Computed values

With DFT (r2SCAN), we obtain for a free-standing 1.34 nm diameter [100] nanowire of Al3Os2 in I4/mmm, #139 (periodic Al19Os13 cell of 32 atoms, current parallel to the wire, at 300 K) (remark: not checked against measurements; magnetic here, unlike the bulk, perhaps spuriously; functionals differ widely on its moments; its moments gain little, and may vanish with more k-points) a G_ball of 10.5 G₀, a ballistic electrical conductance divided by cross-section area of 0.580 ×10¹⁵ S/m², a ballistic conductance per unit area relative to bulk of 1.09, a CRTA conductivity divided by the bulk value at identical τ of 0.826 and a relative contribution of the majority spin channel to the total ballistic conductance of 50 %.
Calculations on Hhfac adsorbed on Al/Cu-terminated θ-CuAl2(101) (Hhfac: hexafluoroacetylacetone (enol)) with detailed balance with unit sticking on optB88-vdW//rev-vdW-DF2 (remark: the same calculation in rev-vdW-DF2 missed its lab check on binding energies) yield a lg(k_des/s⁻¹) at T = 200 °C of -3.0, a lg(k_des/s⁻¹) at T = 300 °C of 0.7 and a lg(k_des/s⁻¹) at T = 400 °C of 3.3.
Calculations on F on O's site next to a vacancy of O in HfSiO4 in I41/amd (charge 0, spin 1/2, about Cs symmetry, nucleus: F with 2 Hf at 2.06 to 2.27 Å and 1 Si at 2.35 Å, part of the defect, 2.35 Å from the atom with the most spin) with PBEsol on HSE06 geometries (remark: this charge is never the stable one) yield a Voronoi atomic spin population ρ of 0.060 electrons.
Calculations on the ligand transfer F* + AlCl3 → Cl* + AlFCl2, which hands Cl to a top Hf atom (originally bonded to 6 F) on HfF4 (100) surface (surface area of 1.52 nm² per cell) with RPBE//r2SCAN+rVV10 (remark: not checked against measurements) yield an energy of the lowest-energy bound state located relative to the separated reactants of -0.24 eV and a ΔE_reaction, most strongly bound state found to noninteracting products of 0.38 eV.
With transition-state theory on rev-vdW-DF2//r2SCAN+rVV10, we obtain for the reaction AlMe3 → AlMe2* + Me* (dissociative adsorption) on bare (001) surface of monoclinic WO3 (A = 1.08 nm² per surface cell) (remark: r2SCAN+rVV10 missed its lab check on barriers) a log10 of the rate in s⁻¹ per unoccupied site for gas-phase reactant at 1 Torr crossing the barrier at 200 °C of 1.3, a log10 of the rate in s⁻¹ per unoccupied site for gas-phase reactant at 1 Torr crossing the barrier at 300 °C of 0.8 and a log10 of the rate in s⁻¹ per unoccupied site for gas-phase reactant at 1 Torr crossing the barrier at 400 °C of 0.5.
With hybrid DFT (HSE06), we obtain for the Zr-S pair (ZrSi–SO) in alpha-quartz SiO2 in P3_221, #154 (overall spin moment 1 μB when the defect charge is +3, 0 μB when it is +2, metastable arrangement when it is +2) (remark: it has rearranged away from the named sites; an unsure charge correction; one vibration describes it poorly; such barriers missed their lab check, and real ones can be far lower) a classical h⁺ capture barrier (CCD curve crossing, q_initial = +2) of 0.21 eV and a Marcus activation energy for hole capture by the defect in charge state +2 of 0.05 eV.
With ωB97X-D3(BJ) (ωB97X-V for some structures), we obtain for the reactant complex (RC) for the ligand-exchange reaction WH3(O)F + AlH3 → WH4(O) + AlH2F in the gas phase (total electron spin 0) an entropy difference ΔS vs. free reactants (298 K, 1 bar) of -151.4 J/(mol K).
Calculations on the band of the C-H stretch of CH3 bonded to Ru and Si (the lower in wavenumber of 2 such; 2 modes per cell) at the reacting site after the step SiHMe3 → SiMe3* + H* on Ru(0001) (clean) (in-plane cell area of 1.0 nm²) with DFT-PBEsol (remark: not checked against measurements; the product may have lower forms) yield an IR band intensity per simulation cell (electric field along the surface normal) of 0.1 km/mol.
With r2SCAN with HSE06 band edges, we obtain for an interstitial N atom (N_i) in AlInP2 in P-4m2, #115 (best-case growth conditions for incorporation, μ_N = -1.76 eV with the elemental standard state as zero) (remark: a lower state may be missing; not checked against measurements) a ΔEf(q = +2) with the Fermi energy at the VBM of 3.48 eV, a ΔEf(q = +1) with the Fermi energy at the VBM of 3.10 eV, a ΔEf(q = 0) with the Fermi energy at the VBM of 3.52 eV, a ΔEf(q = -1) with the Fermi energy at the VBM of 4.58 eV, a ΔEf(q = -3) with the Fermi energy at the VBM of 9.76 eV and a formation energy with the Fermi level at midgap of 3.45 eV.
With r2SCAN on HSE06 geometries, we obtain for a Re dopant on an Al site (ReAl) in wurtzite AlN in P6_3mc, #186 (charge +3, spin 1/2, about Cs symmetry, nucleus: N with 1 Re at 1.89 Å and 3 Al at 2.01 to 2.02 Å, 1.89 Å from the atom with the most spin) a ¹⁴N nuclear quadrupole coupling constant of -1.21 MHz and a Voronoi atomic spin population ρ of 0.080 electrons.
Calculations on gaseous FeCl2(CO) (name: carbonyldichloroiron) with binary-encounter-Bethe (BEB) theory on G0W0 levels//ωB97X-D3(BJ) (remark: not checked against measurements) yield a total electron-impact ionization cross section at the peak of 12.9 Å² and an electron energy E_max at peak ionization cross section of 82 eV.
With PBEsol on HSE06 geometries, we obtain for the P-B pair (PSi–BC) in 3C-SiC in F-43m, #216 (3C polytype, charge +1, spin 1/2, about Cs symmetry, nucleus: B with 1 P at 1.86 Å and 3 Si at 1.95 to 2.02 Å, part of the defect and with the most spin) (remark: probably depends on the cell's size) an isotropic ¹¹B hyperfine coupling constant of 8.35 MHz, an A_dip(¹¹B) (A∥ = A_iso + 2A_dip) of 14.6 MHz, a CQ(¹¹B) of 1.01 MHz and a Voronoi atomic spin population ρ of 0.212 electrons.
Calculations on the etch step (*Si)2(*SiH)SiCl + Cl(g) → (*Si)(*SiH)SiCl2 + *Si• (Cl• breaking the Si-Si back bond) on dimer-reconstructed Si(100)-(2×1) surface with each dimer atom capped by one H (surface area of 1.18 nm² per cell) with rev-vdW-DF2//r2SCAN+rVV10 (remark: not checked against measurements; without the halogen atom's spin-orbit coupling) yield a reaction energy referenced to the separated reactants of -1.65 eV.
Calculations on an O atom (bonded to 1 In and 3 Zn; 3.41 Å from the defect) at interstitial H (charge -1; as H on metal; nearest metals Zn at 1.6 Å, Zn at 1.9 Å, In at 2.2 Å, Zn at 3.0 Å and Zn at 3.1 Å) in amorphous In-Zn oxide (In:Zn = 1:3) with HSE06 on r2SCAN geometries (remark: such values missed their lab check; a learned potential made the glass; usually not the lowest form at this charge; the sign means little, as η is near 1) yield a ¹⁷O quadrupolar coupling constant C_Q of -1.85 MHz.
With ωB97M-V/SMD//B3LYP-D4 with 12 explicit outer waters, we obtain for the aqueous speciation reaction [TeO(OH)2(H2O)2] + C4H6O6 = [Te(C4H4O6)(OH)2(H2O)2] + H2O (ligand, in any protonation state: L-tartrate) (remark: not checked against measurements, and ωB97M-V/SMD's mean absolute error on binding constants is 2.5 log units) a log K at 25 °C of 3.6 and a ΔG° of reaction at 25 °C of -20.5 kJ mol⁻¹.
Calculations on the elementary step SiH4* → SiH3* + H* on CoSi(100) (Co/Si termination, Si precoverage 13.7 nm⁻²) (in-plane cell area 1.17 nm²) with RPBE//rev-vdW-DF2 yield an activation energy of the reverse reaction from the separately adsorbed products of 2.10 eV and an Ea,app (from the gas-phase reactant) of 1.03 eV.
With hybrid DFT (HSE06), we obtain for the F-F pair (FO–FO) in α-Al2O3 in R-3c, #167 (charge +1, spin 1/2, about C2 symmetry, nucleus: F with 2 Al at 1.80 to 1.86 Å, part of the defect, 2.38 Å from the atom with the most spin, mean of 2 alike) (remark: this charge is never the stable one) a Voronoi atomic spin population ρ of 0.125 electrons, a site-projected net spin of s character (PAW sphere) of 0.014 electrons and a PAW-sphere p spin population of the atom of 0.038 electrons.
With hybrid DFT (HSE06), we obtain for the H-Al pair (H_i–Al_Si) in zircon (ZrSiO4) (charge -1, spin 1/2, about C1 symmetry, nucleus: O with 1 Si at 1.61 Å and 2 Zr at 2.17 to 2.19 Å, 2.17 Å from the atom with the most spin) (remark: this charge is never the stable one; the sign means little, as η is near 1) a ¹⁷O quadrupolar coupling constant CQ of -2.78 MHz and an asymmetry of the EFG tensor of 0.92.
Calculations on the reaction Si-O + HF → Si-F + H-O of one molecule with one Si-O bond in glassy Na2Si2O5 (scission of a representative 1.61 Å bond, with 4 O around the attacked silicon and 2 Si subtending 162° at the leaving oxygen) with r2SCAN+rVV10 (remark: not checked against measurements; a learned potential made the glass; other bonds change too; the search is unsure in glasses with a metal) yield an encounter complex energy relative to the infinitely separated molecule and glass of -0.19 eV.
Calculations on free-standing graphene with a single C vacancy whose 3 rim atoms are replaced by N (sheet supercell with 71 atoms) with rev-vdW-DF2 on r2SCAN+rVV10 geometries yield a total magnetization of 0.72 Bohr magnetons.
With r2SCAN on r2SCAN+rVV10 geometries, we obtain for the adsorbed product of the step BCl3 → BCl2* + Cl* on bare Pt(111) (coverage 0.94 per nm²) (remark: the program warned about the relaxation's electronic state; the product may have lower forms) a work function with the adsorbate present of 5.65 eV.
Calculations on an O atom (neighbours In at 2.08 Å (which has 5 O), In at 2.22 Å (5 O), In at 2.25 Å (5 O), In at 2.36 Å (6 O)) in amorphous In-Ga-Zn oxide (In:Ga:Zn = 10:1:1) (defect-free, quenched sample 5, 1 eV broadening, energy scale calibrated to ZnO's measured peak) with r2SCAN with half a core hole (remark: such values missed their lab check; a learned potential made the glass) yield an O K-edge absorption threshold (taken at a cross-section of 0.25 Mb) of 531.24 eV, an O K-edge XAS intensity-weighted average energy (IWAE, 528–548 eV) of 538.15 eV, an O K-edge XANES peak energy (peak 1 of 3) of 533.3 eV, a photon energy of O K-edge absorption peak 2 of 3 of 536.8 eV and an oxygen K-edge NEXAFS peak position (3rd peak out of 3) of 539.9 eV.
Calculations on the aqueous cleavage of the Si-C bond of SiF3-CH2SiH3 (a cluster model of SiC or SiCO) by HF with H3O⁺ (explicit solvation by 3 extra waters, 1 molar etchant in preassociated form, associative channel) with ωB97M-V/SMD//B3LYP-D4 (remark: this method missed its lab check) yield an electronic complexation energy (reactant complex minus separated reactants) of -23.4 kJ mol⁻¹, an electronic energy of the first transition state (Si–F bond formation with hydrogen transfer) with respect to the isolated reactants of -18.9 kJ mol⁻¹, an electronic energy of INT (adduct) relative to infinitely separated reactants of -29.4 kJ mol⁻¹, an electronic energy of TS2 (Si-C bond cleavage and H transfer) relative to the separated reactants of 90.8 kJ mol⁻¹ and an Eel(product complex) − Eel(separated reactants) of -111.4 kJ mol⁻¹.
With LAK on r2SCAN geometries, we obtain for an O atom (bonded to 2 In and 1 Zn; 3.37 Å from the defect) at an O vacancy holding one H (charge +1; as H on metal; the missing O was bonded to 2 In and 2 Zn; nearest metals Zn at 1.7 Å, In at 2.2 Å, In at 2.5 Å, Zn at 2.7 Å and Ga at 3.2 Å) in amorphous In-Ga-Zn oxide (In:Ga:Zn = 1:1:2) (remark: such values missed their lab check; a learned potential made the glass) a ¹⁷O quadrupolar coupling constant C_Q of 3.98 MHz.
With TASK on r2SCAN geometries, we obtain for Zn2SnO4 (P4122) with Ge on 3.12% of the Zn sites (7.7×10²⁰ cm⁻³) (periodic array of neutral dopants, site beside 6 O, at the undoped r2SCAN lattice, site symmetry 2, no spin-orbit coupling) (remark: the same calculation in HSE06 missed its lab check; another form is close in energy, and other methods may prefer it) an electron Drude effective mass of 0.477 m₀ and a bare plasma frequency ωp of 2.11 eV.
Calculations on the reaction Ti(NMe2)4 → Ti(NMe2)3* + NMe2* (dissociative adsorption) on InAs(110) clean surface (A = 1.57 nm² per surface cell) with ωB97M-V//r2SCAN+rVV10 (remark: r2SCAN+rVV10 missed its lab check on barriers; a higher saddle may lie on the way; the saddle covers only a later part of the step) yield an activation barrier from the adsorbed state of 0.55 eV, a transition state energy with respect to the isolated reactants of -0.92 eV and an Ea,overall (largest energy increase from any state to a later one) of 0.55 eV.
With B3LYP-D4/C-PCM, we obtain for the second intermediate in the aqueous cleavage of the Si-Si bond of SiHF-Si on an edge of a ten-atom cage cut from silicon and capped with H, as on a (100) face (a cluster model of silicon) by F⁻ with NH4⁺ (3 further explicit waters, etchant at 1 mol/L, its parts already together, associative path; at this point: with the bond broken and a new group on the center) a r(Si–Si_leaving) of 4.586 Å.
With DFT (r2SCAN), we obtain for a Zn atom (bonded to 4 O; 2.97 Å from the defect) at interstitial H (charge -1; as a hydroxyl; nearest metals Zn at 2.2 Å, Zn at 2.4 Å, Ga at 2.4 Å, Zn at 2.7 Å and Zn at 2.8 Å) in amorphous In-Ga-Zn-O (In:Ga:Zn = 1:3:6) (remark: not checked against measurements; a learned potential made the glass; metals trap two of the electrons, and in HSE06 such forms are almost never as stable as charge +1; includes a lasting rearrangement of the glass; without the cell's charged background, about 0.2 eV higher per unit of positive charge; with the core hole its sign may differ) an initial-state Zn 1s core-level shift (CLS) from the mean Zn binding energy in the defect-free film of -0.15 eV and a Zn 1s binding energy shift without final-state effects, relative to the same atom in the absence of the defect of -0.37 eV.
With LAK on r2SCAN geometries, we obtain for an O atom (bonded to 2 In and 2 Ga; 2.82 Å from the defect) at interstitial H (charge +1; as a hydroxyl; nearest metals Ga at 2.4 Å, In at 2.6 Å, Ga at 3.1 Å, Ga at 3.2 Å and In at 3.2 Å) in amorphous In-Ga mixed oxide with a molar In-to-Ga ratio of 1:2 (remark: such values missed their lab check; a learned potential made the glass; includes a lasting rearrangement of the glass) a ¹⁷O quadrupolar coupling constant C_Q of 1.74 MHz.
Calculations on the band of the C-H stretch of CH3 bonded to three Mo (the highest in wavenumber of 3 such; one mode per cell) at the reacting site after the step InMe3 → InMe2* + Me* on Mo(110) (clean) (in-plane cell area of 1.1 nm²) with DFT-PBEsol (remark: the product may have lower forms) yield a bond length averaged over the stretching bonds of 1.126 Å.
Calculations on the aqueous conversion of [La(C3H3O4)(H2O)8]²⁺ (tricapped trigonal prismatic, singlet, ligand bound by 1 carboxyl O, protonated at carboxyl O) to [La(C3H3O4)(H2O)7]²⁺ (square antiprismatic, singlet, ligand bound by 1 carboxyl O, protonated at carboxyl O) (balanced by liquid water; ligand, in any protonation state: malonate) with ωB97M-V/SMD//B3LYP-D4 with no outer waters (remark: not checked against measurements) yield a standard Gibbs free energy change at 25 °C of -2.2 kJ mol⁻¹.
Calculations on a La dopant on a Ca site (LaCa) in α-CaF2 (net spin moment: 0 μB for charge +1, 1 μB for charge 0) with HSE06 + one-dimensional multiphonon theory (remark: from an extrapolated curve; near or past the s-wave limit, so it only shows fast capture; such values missed their lab check badly, and real capture can be far faster) yield a direct multiphonon-emission cross section for conduction-band electron capture at 300 K, q = +1 of 4e-14 cm², a direct multiphonon-emission cross section for conduction-band electron capture at 150 K, q = +1 of 3.7e-14 cm², a direct multiphonon-emission cross section for conduction-band electron capture at 450 K, q = +1 of 4.3e-14 cm², a Cn (300 K, direct multiphonon capture, defect charge q = +1 before capture) of 6.3e-07 cm³/s and an Ea of the electron capture cross section around 300 K, defect initially in charge state +1 of 0.01 eV.